Simulation summary

formula & space group & method & electron-phonon mass enhancement parameter λ at the r2SCAN level \\
\hline
LaSiH & No. 63 & linear response in r²SCAN & 0.24 \\
LaTh2 & I4/mmm & linear response in r²SCAN & 1.57 \\
PtSrNaH$_6$ & No. 216 & linear response in r²SCAN & 0.38 \\
InRhRuTi & No. 216 & linear response in r²SCAN & 0.04 \\
AlTc$_2$Si$_2$ & No. 139 & linear response in r²SCAN & 0.69 \\
CdAu$_2$La$_2$ & No. 127 & linear response in r²SCAN & 0.60 \\
MoSi2-type Pd$_2$Hf & - & linear response in r²SCAN & 0.29 \\
Tc$_2$MoHf$_3$Ge$_3$ & No. 38 & linear response in r²SCAN & 0.44 \\
NbSiAs & No. 129 & linear response in r²SCAN & 0.16 \\
BiHgPt$_2$ & No. 187 & linear response in r²SCAN & 0.37 \\
ZnRuLu$_2$ & No. 225 & linear response in r²SCAN & 0.32 \\
PdTl$_2$Te$_3$ & No. 164 & linear response in r²SCAN & 0.78 \\
PdIn2Te3 & R-3m & linear response in r²SCAN & 1.03 \\
Ti$_2$CN & No. 166 & linear response in r²SCAN & 0.46 \\
ScYB$_4$ & No. 191 & linear response in r²SCAN & 0.37 \\
Zn$_3$Ru & No. 194 & linear response in r²SCAN & 0.46 \\